Calculated properties

Q: What does r²SCAN+D4 give for BiIn4Sb3 (space group I4mm) (pressure: 1 GPa)?
A: The density of states within about 0.2 eV of the Fermi level is 0.288 states/eV per atom.

Task: estimate the vdW-DF-cx result for MgPd2Pt (space group P4/mmm) ((001) biaxial strain, ε = -1%).
Answer: calculated band gap 0.00 eV

Task: estimate the r²SCAN result for Si11C (space group P3m1).
Answer: formation energy 0.18 eV/atom

Task: estimate the HISS result for BaPbTe2 (space group R-3m) (on the lattice of SrPbTe2).
Answer: calculated band gap 2.41 eV

Q: What does r²SCAN give for HfOsP (space group P-62m)?
A: The volume is 15.0 Å³/atom.

Task: estimate the PET-MAD-S 1.6 (machine-learned potential) result for Cd4S2SeTe (space group I-4).
Answer: lowest optical phonon at the zone centre (negative if imaginary) 41.96 cm⁻¹, mean lattice thermal conductivity at 300 K 4.389 W/(m K), lattice thermal conductivity across the c axis at 300 K 4.346 W/(m K), lattice thermal conductivity along the c axis at 300 K 4.477 W/(m K) and mean lattice thermal conductivity at 300 K with a single isotope of each element 4.445 W/(m K)

Q: What does PET-MAD-S 1.6 (machine-learned potential) give for ordered SnSe0.8Te0.2 (space group R-3m)?
A: The formation energy is -0.39 eV/atom.

Task: estimate the HISS+SOC result for CdHg2Zn2Se5 (space group R3m) (+3.6% biaxial strain in the (0001) plane).
Answer: calculated band gap 1.00 eV